r2SCAN+rVV10 run on F6 Sr1 V1 Zn1 (11-20) surface (space group P312), 10.8 Å thick film finished: net spin moment = 0.33 μ_B/atom
DFT (LDA) run on FePt2Ni (space group C2/m) finished: net spin moment = 1.17 μ_B/atom
DFT-PBEsol run on Co1 Fe3 Mn1 (100) surface (space group Imm2), 3.6 Å thick film (remark: doubtful) finished: net spin moment = 2.16 μ_B/atom
DFT-PBEsol run on GdP, (001) film, about 8 Å thick, with Zr for the outermost Gd finished: net spin moment = 1.15 μ_B/atom
DFT-PBEsol run on Co3 In2 O8 (space group C2/m) finished: net spin moment = 0.08 μ_B/atom
SOGGA run on Ga1 Rh2 V1 (100) surface (space group I4/mmm), 7.8 Å thick film finished: net spin moment = 0.21 μ_B/atom
DFT (LDA) run on orthorhombic perovskite ScVO3 finished: net spin moment = 0.40 μ_B/atom
DFT-PBEsol run on Cs4 O4 Ru1 (010) surface (space group C2/m), 13.2 Å thick film finished: net spin moment = 0.22 μ_B/atom
DFT (r2SCAN) run on NbFeP (space group Pnma), (010) surface, 5.3 Å film finished: net spin moment = 0.62 μ_B/atom
hybrid DFT (HSE06) run on Pd4AgSn, (100) film, about 8 Å thick (on the ordered crystal's own axes), with Ni for the outermost Pd finished: net spin moment = 0.34 μ_B/atom
DFT (r2SCAN) run on Cu3Au-type MnPd3 (111) surface, 6.7 Å thick film finished: net spin moment = 1.28 μ_B/atom
DFT (r2SCAN) run on Al1 Co8 (001) surface (space group I4/mmm), 7.0 Å thick film finished: net spin moment = 1.58 μ_B/atom